Computed values

Within r2SCAN, CuSi2 (space group P-3m1) is found to have a theoretical density of 3.90 g/cm³, an energy above the convex hull of competing phases of 190 meV atom⁻¹, a cohesive energy Ec of 4.25 eV atom⁻¹ and a density of states at the Fermi energy of 0.26 per eV per atom.
Within r2SCAN, Hf3Fe3GaGe2 (space group P-62m) is found to have a compression modulus of 142 GPa.